Calculations on the strontium mercury silicide SrHgSi (#194) with HSE06 yield a Hill shear modulus of 35.69 GPa, a Young's modulus (Voigt–Reuss–Hill average) of 86.42 GPa, a stiffness matrix element C11 of 126.8 GPa, a stiffness matrix element C12 of 28.86 GPa, a stiffness matrix element C13 of 26.16 GPa and a stiffness matrix element C33 of 60.13 GPa.

With MACE-MPA-0+D3(BJ) (machine-learned potential), we obtain for RbKPtH2 (R3m) a Hill shear modulus of 5.30 GPa, a Young's modulus (Voigt–Reuss–Hill average) of 14.61 GPa, a stiffness matrix element C11 of 24.14 GPa, a stiffness matrix element C12 of 16.54 GPa, a stiffness matrix element C13 of 15.51 GPa and a stiffness matrix element C33 of 41.24 GPa.

With MACE-MPA-0 (machine-learned potential), we obtain for the silver cadmium zirconium oxide Ag2CdZrO4 (#82) a Hill shear modulus of 3.16 GPa, a Young's modulus (Voigt–Reuss–Hill average) of 9.33 GPa, a stiffness matrix element C11 of 66.77 GPa, a stiffness matrix element C12 of 62.39 GPa, a stiffness matrix element C13 of 62.42 GPa and a stiffness matrix element C33 of 80.42 GPa.

Calculations on Mo3W5 (Pmm2) with PET-OMAD-S (machine-learned potential) yield a Hill shear modulus of 112.8 GPa, a Young's modulus (Voigt–Reuss–Hill average) of 299.2 GPa, a Hill-averaged Poisson ratio of 0.326, a longitudinal wave speed cL in a polycrystal of 5.253 km s⁻¹, a speed of sound (shear waves, polycrystal) of 2.667 km s⁻¹ and a Debye temperature from elastic wave velocities of 354.7 K.

With PBEsol, we obtain for the lead cadmium telluride Pb4CdTe5 (#87) a Hill shear modulus of 22.63 GPa, a Young's modulus (Voigt–Reuss–Hill average) of 58.29 GPa, a stiffness matrix element C11 of 97.82 GPa, a stiffness matrix element C12 of 31.90 GPa, a stiffness matrix element C13 of 9.62 GPa and a stiffness matrix element C33 of 114.2 GPa.

Calculations on Cd2MgS2Se (#44) with r2SCAN yield a Hill shear modulus of 17.39 GPa, a Young's modulus (Voigt–Reuss–Hill average) of 47.39 GPa, a Hill-averaged Poisson ratio of 0.362, a longitudinal wave speed cL in a polycrystal of 4.358 km s⁻¹ and a speed of sound (shear waves, polycrystal) of 2.025 km s⁻¹.

With EAM (force field), we obtain for intermetallic Ta4MoW (#65) a Hill shear modulus of 84.98 GPa, a Young's modulus (Voigt–Reuss–Hill average) of 225.7 GPa, a highest zone-center phonon frequency of the computed cell of 205.0 cm⁻¹, a Ta5W–Mo5W mixing energy (Cmmm endmembers as reference) of -29.71 meV atom⁻¹, a Hill-averaged Poisson ratio of 0.328 and a longitudinal wave speed cL in a polycrystal of 4.527 km s⁻¹.

With SevenNet-l3i5 (machine-learned potential), we obtain for CdO6SiY2 (#148) a Hill shear modulus of 48.00 GPa, a Young's modulus (Voigt–Reuss–Hill average) of 128.1 GPa, a stiffness matrix element C11 of 254.3 GPa, a stiffness matrix element C12 of 128.6 GPa, a stiffness matrix element C13 of 54.70 GPa and a stiffness matrix element C33 of 202.4 GPa.